crystal; space group; system; theory; remark; surface energy γ [J m⁻²]
Ga2 In2 K1; I4/mmm; (100) surface, 11.5 Å thick layer; GGA-PBEsol; -; 0.6
Ru; Fm-3m; (111) surface, 6.6 Å film; GGA-PBEsol; doubtful: it includes the strain energy of another functional's geometry; 2.6
wurtzite GaSb; -; (10-10) surface, 7.5 Å thick layer; LAK; doubtful: it includes the strain energy of another functional's geometry; 0.5
MnP-type NiGe; -; (100) surface, 10.8 Å thick layer; r²SCAN; doubtful: it includes the strain energy of another functional's geometry; 2.0
Al1 Ge1 La1; I41md; (110) surface, 7.6 Å thick layer; LDA; -; 1.2
Sb1 Sn1; P4/mmm; (100) surface, 9.3 Å thick layer; GGA-PBE; -; 0.3
FeNiB2; P21/m; (010) surface, 4.5 Å film; PET-OMat-S (machine-learned potential); -; 2.8
Al1 B1 N2; R3m; (11-20) surface, 8.6 Å thick layer; LDA; doubtful: it includes the strain energy of another functional's geometry; 1.8
Ga3 Ti1; Pm-3m; (111) surface, 11.4 Å thick layer; r²SCAN; -; 0.4
MgZnO2; P3m1; (11-20) surface, 4.9 Å film; MACE-MPA-0 (machine-learned potential); -; 1.2
CSi3; P3m1; (11-20) surface, 8.4 Å film; LDA; doubtful: it includes the strain energy of another functional's geometry; 0.8
L10 NiZn; P4/mmm; (110) surface, 11.5 Å film; PET-OMat-S (machine-learned potential); -; 1.6